Computed values

Crystal & Symmetry & System & experiment & Functional & Remark & Calculated largest Eg near the Fermi energy [eV] & Calculated HOMO-LUMO energy gap ΔEHL [eV] \\
\hline
tetragonal SiS2 & I-42d & neutral S vacancy, 24-atom cell & - & PBEsol0 & - & 4.491 & 4.491 \\
HfSiC2 & P3m1 & aluminum substituting for silicon (site 3 of 3), 1 in 9 & - & GGA-PBEsol & - & 0.624 & 0.000 \\
Li6O2ClBr & P4/mmm & neutral chlorine-on-bromine antisite defect, 40-atom cell & - & WC & - & 4.513 & 4.513 \\
Ta2O5 & Cmmm & niobium substituting for tantalum, 1 in 8 & undoped Ta2O5 (phase not stated): band gap = 3.9 eV & HSE06@PBE & - & 3.888 & 3.888 \\
rutile HfO2 & P42/mnm & - & HfO2 (phase not stated): band gap = 5.8 eV (approximate value) & WC & - & 3.737 & 3.737 \\
ordered Ge0.25Si0.75 & C2/m & phosphorus substituting for germanium, 25% P & - & GGA-PBEsol & - & 0.234 & 0.000 \\
Li4BaSe2I2 & P4/mmm & - & - & GGA-PBEsol & - & 1.366 & 1.366 \\
corderoite (Hg3S2Cl2) & - & selenium substituting for chlorine, 25% Se & undoped Hg3S2Cl2 (I213): band gap = 2.56 eV (indirect) & DFT-LDA & doubtful: the moment doesn't fit the electron count, so bands are partly filled on this k-mesh & 0.970 & 0.000 \\